First-principles data

Formula; System; Functional; Mean Born effective charge of Al (perpendicular to c) [e]; Mean Born effective charge of Al (along c) [e]; Mean Born effective charge of Ca (perpendicular to c) [e]; Mean Born effective charge of Ca (along c) [e]; Mean Born effective charge of Hf (perpendicular to c) [e]; Mean Born effective charge of Hf (along c) [e]
wurtzite AlN with 4.17% Ca and 4.17% Hf on the cation sublattice; zero stress, one Al₄₄Ca₂Hf₂N₄₈ special quasirandom structure (SQS); r2SCAN+rVV10; 2.55; 2.71; 2.16; 2.22; 3.45; 4.00